Computed values

Crystal, Symmetry, Method, Result
PdPoI2, No. 11, r2SCAN+rVV10, mean Bader basin volume (Pd) 19.2 Å³; mean Bader basin volume (Po) 27.7 Å³; mean Bader basin volume (I) 40.4 Å³
YPtSi, No. 109, r2SCAN, mean Bader basin volume (Y) 15.1 Å³; mean Bader basin volume (Pt) 28.5 Å³; mean Bader basin volume (Si) 16.5 Å³
Sc4SbPTe2, No. 10, r2SCAN, mean Bader basin volume (Sc) 12.0 Å³; mean Bader basin volume (Sb) 36.6 Å³; mean Bader basin volume (P) 30.3 Å³; mean Bader basin volume (Te) 37.8 Å³
Ca2PtSn2, No. 12, r2SCAN, mean Bader basin volume (Ca) 14.9 Å³; mean Bader basin volume (Pt) 31.1 Å³; mean Bader basin volume (Sn) 33.4 Å³
BaHgP2O7, No. 2, r2SCAN, mean Bader basin volume (Ba) 24.0 Å³; mean Bader basin volume (Hg) 18.3 Å³; mean Bader basin volume (P) 2.9 Å³; mean Bader basin volume (O) 15.1 Å³
ScTaCoRu, F-43m, r2SCAN, mean Bader basin volume (Sc) 9.5 Å³; mean Bader basin volume (Ta) 15.4 Å³; mean Bader basin volume (Co) 15.4 Å³; mean Bader basin volume (Ru) 21.4 Å³
Cs3Cu3As2, No. 166, r2SCAN+rVV10, mean Bader basin volume (Cs) 35.8 Å³; mean Bader basin volume (Cu) 20.8 Å³; mean Bader basin volume (As) 32.8 Å³
WMoSe3S, No. 156, r2SCAN+rVV10, mean Bader basin volume (W) 14.1 Å³; mean Bader basin volume (Mo) 13.3 Å³; mean Bader basin volume (Se) 23.6 Å³; mean Bader basin volume (S) 21.9 Å³
C5H5ON3, No. 2, r2SCAN+rVV10, mean Bader basin volume (C) 8.4 Å³; mean Bader basin volume (H) 4.6 Å³; mean Bader basin volume (O) 16.8 Å³; mean Bader basin volume (N) 15.3 Å³
Pt12ZnGa3, P4/mmm, r2SCAN, mean Bader basin volume (Pt) 16.5 Å³; mean Bader basin volume (Zn) 9.8 Å³; mean Bader basin volume (Ga) 10.2 Å³
Ni7Rh2Pd, No. 2, r2SCAN, mean Bader basin volume (Ni) 10.8 Å³; mean Bader basin volume (Rh) 14.3 Å³; mean Bader basin volume (Pd) 14.2 Å³
magnesium orthogermanate, No. 70, r2SCAN, mean Bader basin volume (Mg) 5.1 Å³; mean Bader basin volume (Ge) 7.6 Å³; mean Bader basin volume (O) 15.0 Å³
Sr2LaSb2, P-3m1, r2SCAN+rVV10, mean Bader basin volume (La) 26.7 Å³; mean Bader basin volume (Sr) 24.0 Å³; mean Bader basin volume (Sb) 56.0 Å³
InCrTaO6, No. 102, r2SCAN+U, mean Bader basin volume (In) 11.3 Å³; mean Bader basin volume (Cr) 6.9 Å³; mean Bader basin volume (Ta) 9.1 Å³; mean Bader basin volume (O) 12.4 Å³
EuZn2Si2O7, Cmcm, r2SCAN, mean Bader basin volume (Eu) 20.7 Å³; mean Bader basin volume (Zn) 10.5 Å³; mean Bader basin volume (Si) 2.9 Å³; mean Bader basin volume (O) 16.1 Å³
Ti2NbGe, No. 123, r2SCAN, mean Bader basin volume (Ti) 11.7 Å³; mean Bader basin volume (Nb) 20.7 Å³; mean Bader basin volume (Ge) 21.3 Å³